gaseous MoCl2, name: molybdenum dichloride by ωB97M-V//ωB97X-D3(BJ) -> Mo-centred 4d character of the orbital holding the additional electron in the structurally relaxed anion 77 %, Cl-centred 3p character of the orbital holding the additional electron in the structurally relaxed anion 20 %, root-mean-square (RMS) radius of the orbital occupied by the extra electron in the geometry-optimized anion 1.6 angstrom
Al_Ta substitutional defect in amorphous TaC, average over sites by PBEsol on r²SCAN geometries (remark: not checked against measurements; a learned potential made the glass; some hops don't start from their lowest state; only 2 sites gave a value; sites were chosen for an easy hop of the host's atom) -> attractive interaction energy with a neighbouring Ta vacancy (negative if repulsive) -0.05 eV, relative activation energy for vacancy hopping vs Ta (barrier difference less binding) -1.19 eV
4H-silicon carbide (#186), Mn atom occupying a Si lattice site, 4H polytype, charge 0, spin 3/2, on the hexagonal site of Si, about C3v symmetry, nucleus: C with 4 Si at 1.88 to 1.89 Å, 4.77 Å from the atom with the most spin, mean of 3 alike by HSE06 (remark: may be spin-contaminated) -> smallest-magnitude principal component of the carbon-13 HFC tensor 1.58 MHz, ¹³C hyperfine tensor eigenvalue with the second-largest absolute value 1.70 MHz, largest-magnitude principal value of the ¹³C hyperfine tensor 2.23 MHz, core contribution to A_iso(¹³C) 0.07 MHz
the reaction NH2* → NH* + H* on Cu(111) by harmonic transition-state theory on RPBE//rev-vdW-DF2 -> log₁₀ of the forward rate constant kf (s⁻¹) at 200 °C -1.9, log₁₀ of the forward rate constant kf (s⁻¹) at 300 °C 0.7, log₁₀ of the forward rate constant kf (s⁻¹) at 400 °C 2.6, log10 of the reverse rate constant in s⁻¹ at 300 °C, per site at unit coverages 4.5
vanadium substituent on the Mo sublattice of unsupported monolayer 2H-MoS₂ by HSE06 (remark: a hybrid suits the metal reservoir poorly; not checked against measurements) -> zero-charge formation energy from bcc V and bcc Mo metals 0.28 eV
intermediate in the gas-phase ligand-exchange reaction ZrF₄ + AlI₃ → ZrF₃I + AlFI₂, multiplicity 1, old and new bonds coexisting, off-pathway by PBE0-D3(BJ)//ωB97X-D3(BJ) (remark: not checked against measurements) -> ΔH(298 K) relative to separated reactants -105.2 kJ/mol
entrance-channel complex of the gas-phase VCl₄ + Al(CH₃)₃ → V(CH₃)Cl₃ + Al(CH₃)₂Cl exchange reaction, multiplicity: doublet by ωB97X-D3(BJ) -> distance between the Al and Cl atoms that become bonded in the reaction 2.66 angstrom, Mayer bond order (MBO) of the Al–Cl bond created during the reaction 0.21
gas-phase reaction SiF(CH3)3 → SiF(CH2)(CH3) + CH4 by RPBE//PBE0-D3(BJ) (remark: the same calculation in ωB97M-V missed its lab check on main-group barriers) -> activation enthalpy ΔH‡ at 298 K, one step 338.9 kJ/mol
adsorbed gold cluster of 6 atoms on graphene, lowest-energy isomer identified, without surface reaction by r²SCAN+rVV10 (remark: this method missed its lab check; a larger cell may hold a lower, longer shape) -> reaction energy for cluster(N) → cluster(N−1) + isolated adatom, all adsorbed 3.10 eV
amorphous In-Ga-Zn oxide (In:Ga:Zn = 1:4:1), H atom (neighbours Zn at 1.70 Å (which has 3 O), In at 2.04 Å (4 O); nearest O at 2.66 and 2.71 Å) at an O vacancy holding one H (charge 0; as H on metal; the missing O was bonded to 1 In, 1 Ga and 1 Zn; nearest metals Ga at 1.7 Å, In at 1.8 Å, Zn at 2.1 Å, Ga at 3.5 Å and Zn at 3.6 Å) by LAK on r²SCAN geometries (remark: not checked against measurements; a learned potential made the glass; it may ionize in a larger cell; this form is never the stable one in HSE06) -> ¹H Fermi contact hyperfine coupling 280 MHz, smallest-magnitude eigenvalue of the ¹H hyperfine matrix 275 MHz, second-strongest principal hyperfine coupling to the hydrogen-1 nucleus 277 MHz, strongest principal hyperfine coupling to the hydrogen-1 nucleus 288 MHz
RhCl(PF₃)₂(a) → RhCl(PF₃)(a) + PF₃(a) on hydrogen-precovered rhodium (111) at 5.1 H nm⁻², periodic surface cell of 1.57 square nanometres by r²SCAN+rVV10//rev-vdW-DF2 (remark: the same calculation in rev-vdW-DF2 missed its lab check on clean surfaces' barriers; it may split as it lands; the slab's lower magnetic state isn't used) -> forward barrier Ea,fwd, referenced to the adsorbed reactant 0.31 eV
a-In–Ga–Zn–O with cation ratio In:Ga:Zn = 3:1:2, Zn atom (neighbours O at 1.99, 2.05, 2.05 and 2.14 Å; H at 1.82 Å; nearest metal In at 2.74 Å; 1.82 Å from the defect) at interstitial H (charge -1; as H on metal; nearest metals Zn at 1.8 Å, In at 1.9 Å, In at 2.8 Å, Zn at 3.1 Å and Ga at 3.3 Å) by LAK ΔSCF on r²SCAN geometries (remark: not checked against measurements; a learned potential made the glass; usually not the lowest form at this charge; without the cell's charged background, about 0.2 eV higher per unit of positive charge) -> Zn 2p core-level binding energy shift relative to the Zn average in the defect-free film -0.16 eV
an adatom of Au on free-standing monolayer 1T-ZrSe2 by dielectric-dependent range-separated hybrid r²SCAN (remark: such values missed their lab check) -> donor level (0/1+) above Ev 1.21 eV, donor level (0/1+) below Ec 0.61 eV, (+1/0) transition level referenced to vacuum -5.29 eV, acceptor level (1-/0) above Ev 1.43 eV, acceptor level (1-/0) below Ec 0.40 eV, (0/-1) transition level referenced to vacuum -5.07 eV
near-interfacial V_O in Si₀.₇₅Ge₀.₂₅(001)/SiO₂/HfO₂ (Si₀.₇₅Ge₀.₂₅ pseudomorphic to Si), 0.7 Å into the amorphous SiO2 from interface 1, the upper (001) face of Si0.75Ge0.25 against SiO2, total charge 0, reaction: Si-Si + H2 → Si-H + H-Si by RPBE (remark: one path at one site in one model; not checked against measurements) -> transition-state energy, ETS, with the bare neutral site and H₂ in the gas phase as the energy zero 1.86 eV, final-state energy relative to the isolated neutral site and gas-phase H₂ -0.37 eV
ZnSe (zinc(II) selenide) (#216), extrinsic stacking fault (ESF) on (111) by HSE06 on r²SCAN geometries (remark: not checked against measurements) -> planar fault energy 12.8 mJ/m²
the gas-phase dissociative electron attachment e⁻ + Ir(O)H → IrO + H⁻ by CCSD(T)//ωB97X-D3(BJ) (remark: not checked against measurements; some of this molecule's thresholds have a large triples correction; a ground state's spin is unsure) -> thermodynamic threshold energy at 0 K 2.41 eV
Pd(111) surface carrying 5.1 adsorbed hydrogen atoms per nm², with no termination before adsorption, in-plane supercell area: 0.79 nm2 by rev-vdW-DF2//r²SCAN+rVV10 (remark: its electronic state is in doubt; r2SCAN+rVV10 missed its lab check on level shifts; r2SCAN+rVV10's magnetism here may be an artefact) -> work function 5.58 eV, Φ(modified) − Φ(unmodified) 0.08 eV
gaseous bis(acetylacetonato)zinc (Zn(acac)2), O atom (bonded to C and Zn; one of 4 alike), in the isolated-molecule limit by HSE06 ΔSCF on r²SCAN+rVV10 geometries (remark: its lab check passed, but lacked some of these elements) -> O 1s photoelectron peak position on a vacuum-referenced binding-energy scale calibrated with one experimental line 537.08 eV, O 1s XPS peak shift in binding energy, referenced to O with 2 bonded H neighbours in H₂O vapour -2.82 eV
clean Si(001)-2×1, with one Sn atom just under the site, reaction SiH3CH3(g) → SiH2CH3* + H* (dissociative adsorption) at the two atoms of one dimer (bare Si and bare Si), 2.36 nm² cell by r²SCAN+rVV10 (remark: not checked against measurements) -> reactant adsorption energy (negative if bound) -0.60 eV, overall reaction energy, from the separated reactants to the product -2.33 eV
one In atom on suspended single-layer 1T-PtS₂ with a closest-spaced pair of V_S, one per face, adsorption site, 46-atom periodic sheet by r²SCAN+rVV10 -> energy of the highest occupied state referenced to the atom-side vacuum level -5.54 eV, absolute LUMO level on the vacuum scale, atom side -4.94 eV
non-polar orthorhombic (Pbcn) HfO2 with Ba on 3.12% of the cation sites and compensating vacancies on 1.56% of the O sites, clamped to the polar phase's (001) plane at +1% biaxial strain, in its own lowest orientation, one quasi-random Hf31BaO63 cell by r²SCAN+rVV10 (remark: not checked against measurements) -> shortest pseudocubic lattice parameter 5.069 angstrom, intermediate axis length of the pseudocubic unit cell 5.305 angstrom, longest pseudocubic axis 5.562 angstrom
wurtzite GaN with Mg on 25% of the cation sites and Hf on 25% of the cation sites, stress-free, one quasi-random Ga24Mg12Hf12N48 cell, uniform polarization reversal through the layered hexagonal structure by r²SCAN+rVV10 (remark: this method missed its lab check; real films switch at far lower fields) -> ideal coercive field from the steepest point of the switching energy profile, forward 11.3 MV/cm, intrinsic coercive field from max. dE/dP along the path, backward switching 12.3 MV/cm
gas-phase reaction ZnCl(NiPr2) → ZnCl + NiPr2 by ωB97M-V//PBE0-D3(BJ) (remark: not checked against measurements; unsure, as CCSD(T) disagrees) -> bond dissociation energy at 298 K (as an enthalpy) 292.9 kJ/mol, ΔrG (298 K, 1 bar) 244 kJ/mol, ΔrG (500 K, 1 bar) 209 kJ/mol, ΔrG (700 K, 1 bar) 174 kJ/mol
clean Ru(0001) surface, (1-ethyl-1,4-cyclohexadiene)(ethylbenzene)ruthenium adsorbed on a full inhibitor layer of acetylacetone (enol) (bound by Hacac → C5H7O2* + ½ H2; 2.5 per nm²), less one molecule per cell,, 1.57 nm² periodic slab model by r²SCAN+rVV10 -> shortest distance from the molecule's H to the surface's Ru 2.56 angstrom, vertical distance of the precursor's Ru above the undisturbed layer's highest heavy atom 2.4 angstrom, Q_Bader(adsorbate) 0.02 e
gaseous nPr⁻, anion of: propyl radical by ωB97M-V//ωB97X-D3(BJ) (remark: the ion is at best metastable) -> lowest-energy spin multiplicity 1
CoSi₂ (cobalt disilicide), (375) surface plane, CaF₂ structure, non-reconstructed, cut off-axis from (111), complete Si–Co–Si sandwich atop each terrace, step-edge termination with the third lowest PBEsol energy midway between the Si-rich and Co-rich limits, fewest neighbors on Co (4), 1 fewer Si per edge repeat than bulk and terraces account for by LDA on rescaled PBEsol geometries (remark: not checked against measurements) -> E_vac − EF 4.88 eV
gas-phase dissociative electron attachment e⁻ + tBuOH → CH3C(CH2)(CH3)OH + H⁻, parent molecule: tert-butanol by r²SCAN-D4//ωB97X-D3(BJ) (remark: not checked against measurements) -> thermodynamic threshold energy at 0 K 3.44 eV
an adlayer of N(CH3)2 on Si/Ti-terminated Ti5Si3(0001), 1.44 nm² cell by rev-vdW-DF2 (remark: the surface itself rearranges) -> φ (coverage 4.9 nm⁻²) 3.32 eV, average Bader charge per adsorbate at a coverage of 4.9 nm⁻² -0.54 e
V3B4 (Immm), (011) top surface, current along [100], single crystal with fully diffuse surfaces by r²SCAN + a Boltzmann size-effect model (remark: not checked against measurements; its bulk resistivity comes from a calculation that missed its lab check) -> line resistivity at 295 K (5 nm CD, aspect ratio 1) 24.2 μΩ-cm, line resistivity at 295 K (10 nm CD, aspect ratio 1) 16.1 μΩ-cm, line resistivity at 295 K (20 nm CD, aspect ratio 1) 12.1 μΩ-cm
bare Mo(110) versus methylated amorphous SiO₂ (a model of SiOCH), with 2.8 Si-CH₃ and 1.4 OH per nm², initial uptake of tricarbonyl(2,3-dimethylbutadiene)ruthenium with no inhibitor, 10 Pa precursor partial pressure by transition-state theory on optB88-vdW//r²SCAN+rVV10 (no better than guessing on published processes) (remark: r2SCAN+rVV10 missed its lab check on sticking probabilities; first steps on ideal surfaces, not a film's selectivity; one patch of a glass that a learned potential made; the limits are for a further step that takes 1 s or no time; the slab may have a lower form; this approach missed its lab check on selectivity; uptake on Mo(110) may be too high; uptake on SiOCH may be too low) -> lower limit of log10 of the uptake-rate ratio Mo(110)/SiOCH at 250 °C 9.7, lower limit of log10 of the uptake-rate ratio Mo(110)/SiOCH at 350 °C 9.2, maximum log10 ratio of uptake rates, Mo(110) over SiOCH, at 250 °C (upper bound) 11.5, maximum log10 ratio of uptake rates, Mo(110) over SiOCH, at 350 °C (upper bound) 11.7
amorphous In-Zn-O with In:Zn = 1:3, Zn atom (neighbours O at 1.94, 1.98, 2.02 and 2.06 Å; nearest metal Zn at 2.64 Å; 3.96 Å from the defect) at an O vacancy holding two H (charge +1; as two H on metals; the missing O was bonded to 1 In and 3 Zn; nearest metals In at 1.9 Å, Zn at 2.1 Å, Zn at 2.2 Å, Zn at 2.4 Å and In at 3.3 Å) by r²SCAN (remark: a learned potential made the glass; the structure isn't a minimum in HSE06; this form is never the stable one in HSE06) -> s-orbital spin population in the atom's PAW sphere -0.003 electrons, p-orbital spin population in the atom's PAW sphere -0.001 electrons, spin-up minus spin-down d occupation in the atom's PAW sphere 0.011 electrons
the reaction Pt(CH3)3* → Pt(CH3)2* + CH3* on Si-terminated PtSi(011) (axes b < a < c) by r²SCAN+rVV10//rev-vdW-DF2 (remark: the same calculation in rev-vdW-DF2 missed its lab check; no saddle was found on the path) -> maximum energy along the proposed reaction path, relative to the adsorbed reactant 0.00 eV